We ran HSE06 on NaAgF2 in P6_3/mmc and found that its calculated largest spacing between adjacent energy levels near the Fermi level is 3.462 eV and its calculated gap between the highest occupied and lowest unoccupied levels is 3.462 eV.

We ran PBEsol on MoFe4(110) surface in I4/m (18.0 Å film) and found that its total magnetic moment per atom is 1.7 μB/atom.

When Ca2AgAuAs2(11-20) surface in P-6m2 (8.8 Å film) is calculated with r²SCAN, the VBM depth below vacuum is 4.2 eV.

When YLuZr2Co2Ni2Al2 in Pmm2 is calculated with PBEsol, the atomic volume is 17 Å³/atom.

We ran PBEsol on Hf2TaAu in P4/mmm and found that its DOS within ~0.4 eV of EF is 0.947 states/eV per atom.

When the (10-10) surface of TaAgS2 in P63/mmc (11.4 Å film) is calculated with r²SCAN, the E_vac − EF is 4.3 eV.

When nickel tungstate(001) surface in P2_1/c (10.0 Å film) is calculated with PBEsol+U, the total magnetic moment per atom is 0.3 μB/atom.

We ran r²SCAN on RuCo2Ni3Al6 in Pmm2 and found that its longitudinal wave velocity of the polycrystalline aggregate is 7.122 km s⁻¹, its vt (polycrystal) is 4.094 km s⁻¹ and its Debye temperature from elastic constants is 592.3 K.

We ran PET-OMAD-S (machine-learned potential) on LaIrAuAl5 in Imm2 and found that its heat of formation is -0.6 eV atom⁻¹.

We ran PBEsol on a neutral Te monovacancy (V_Te) (site 2 of 2) in In5Te6 in C2/m (33-atom cell) and found that its DOS within ~0.4 eV of EF is 0.299 states/eV per atom.

When Ca2Ni3O8(110) surface in C2/m (15.0 Å film) is calculated with LDA, the VBM depth below vacuum is 5.4 eV.

We ran PET-MAD-S 1.6 (machine-learned potential) on a Si atom occupying a P lattice site (Si_P) (site 5 of 5) in ordered InP0.625As0.375 in P3m1 (1 in 15) and found that its substitutional energy is 1.6 eV.

When La4Ir2Rh(001) surface in C2/m (12.6 Å film) is calculated with HSE06, the DOS within ~0.2 eV of EF is 0.471 states/eV per atom.

When FePt2Au in P4/mmm is calculated with EAM (force field) (remark: doubtful: it relaxed to a cell whose proportions differ from the given one's by over 8%), the Voigt–Reuss–Hill shear modulus is 47.27 GPa, the E_Hill is 132.3 GPa, the C11 is 314.7 GPa, the C12 is 185.2 GPa, the C13 is 204.4 GPa and the C33 is 212.8 GPa.

We ran r²SCAN on a neutral Cu vacancy in Ir4CuGa3 in I4/mmm (32-atom cell) and found that its average outward displacement of the defect's nearest neighbors is -0.033 Å and its largest atomic shift in the host crystal is 0.065 Å.

When a neutral Fe vacancy (site 1 of 4) in Ti3Fe8Al in P3m1 (36-atom cell) is calculated with rMS-RPBEl (remark: doubtful), the DOS within ~0.4 eV of EF is 0.723 states/eV per atom, the near-EF spin polarization is -13.15 %, the total spin magnetic moment of the cell is 36.38 Bohr magnetons and the maximum site-projected spin moment is 2.465 Bohr magnetons.

We ran HSE06 on Zr6NbRh5 in Immm (remark: doubtful: it includes the strain energy of another functional's geometry) and found that its heat of formation is -0.8 eV atom⁻¹.

We ran PBEsol on SnGeC3Si7 in Cm and found that its atomic volume is 15 Å³/atom.

When a Cu atom occupying an Au lattice site (Cu_Au) in Au2In3Sb in P-4m2 (1 in 8) is calculated with PBEsol, the substitutional energy is 0.6 eV.

When HgPF6Br in P1 is calculated with HSE06+D3, the atomic volume is 16 Å³/atom.

When an Al atom occupying a Si lattice site (Al_Si) (next to 3 Co and 1 Ni) in TaCoNiSi3 in R3m (1 in 12) is calculated with optPBE-vdW, the DOS within ~0.4 eV of EF is 0.236 states/eV per atom.

When the (010) surface of CaMn2Bi2 in P21/m (4.0 Å film) is calculated with HSE06 (remark: not the ground state), the total magnetic moment per atom is 2.0 μB/atom.

We ran PBEsol on TiNbO4(110) surface in I4_1md (4.7 Å film) and found that its surface energy per unit area is 1.0 J m-2.

When TiNbC2(110) surface in P4/mmm (6.6 Å film) is calculated with r²SCAN, the E_vac − EF is 3.6 eV.